Calculations on CeSiI (space group P-3m1) with r²SCAN+rVV10 yield an electric field gradient (EFG) Vzz at silicon nuclei of -3.81 ×10²¹ V/m², a ηQ(Si) of 0.05, an electric field gradient (EFG) Vzz at iodine nuclei of 4.31 ×10²¹ V/m², a ηQ(I) of 0.12, an I quadrupolar coupling constant CQ (absolute value) of 71.8 MHz and a highest pure quadrupole resonance frequency of iodine of 21.5 MHz.
With r²SCAN, we obtain for LaPd2Au (space group P4/mmm) an electric field gradient (EFG) Vzz at gold nuclei of -19.3 ×10²¹ V/m², a ηQ(Au) of 0.00, an Au quadrupolar coupling constant CQ (absolute value) of 255 MHz and a highest pure quadrupole resonance frequency of gold of 127 MHz.
Calculations on YPd4Au3O12 (space group Im-3) with r²SCAN yield an electric field gradient (EFG) Vzz at gold nuclei of -15.2 ×10²¹ V/m², a ηQ(Au) of 0.48, an Au quadrupolar coupling constant CQ (absolute value) of 201 MHz and a highest pure quadrupole resonance frequency of gold of 104 MHz.
Calculations on Pd2PtGa2 (space group Cmc21) with r²SCAN yield an electric field gradient (EFG) Vzz at platinum nuclei of 8.73 ×10²¹ V/m² and a ηQ(Pt) of 0.66.
With r²SCAN, we obtain for Pt2GaGe (space group Pmmn) an electric field gradient (EFG) Vzz at platinum nuclei of -25.4 ×10²¹ V/m² and a ηQ(Pt) of 0.00.
Calculations on Ba2Se (space group P-3m1) with r²SCAN+rVV10 yield an electric field gradient (EFG) Vzz at barium nuclei of -4.50 ×10²¹ V/m², a ηQ(Ba) of 0.00, a Ba quadrupolar coupling constant CQ (absolute value) of 25.7 MHz, a highest pure quadrupole resonance frequency of barium of 12.8 MHz, an electric field gradient (EFG) Vzz at selenium nuclei of 0.73 ×10²¹ V/m² and a ηQ(Se) of 0.00.
Calculations on Pd2AuAs (space group Cmcm) with r²SCAN yield an electric field gradient (EFG) Vzz at gold nuclei of 8.70 ×10²¹ V/m², a ηQ(Au) of 0.43, an Au quadrupolar coupling constant CQ (absolute value) of 115 MHz and a highest pure quadrupole resonance frequency of gold of 59.3 MHz.
Calculations on Ti4Ni3Pt2 (space group C2/m) with r²SCAN yield an electric field gradient (EFG) Vzz at platinum nuclei of -8.26 ×10²¹ V/m² and a ηQ(Pt) of 0.05.